DFT results

Cu<sub>2</sub>HgSiTe<sub>4</sub> (Fmm2); PBE0; calculated band-gap energy: 1.48 eV
NaLiSe<sub>2</sub> (P6<sub>3</sub>/mmc); r²SCAN (remark: doubtful); directionally averaged hole effective mass (harmonic mean): 0.773 m_e
Sr2NbSnO6 (P4/mmm); SevenNet-l3i5 (machine-learned potential); atomic volume: 13.9 A^3/atom
BaB<sub>2</sub>S<sub>4</sub> (Cc), (100) biaxial strain, ε = +2.4%; r²SCAN; directionally averaged hole effective mass (harmonic mean): 1.922 m_e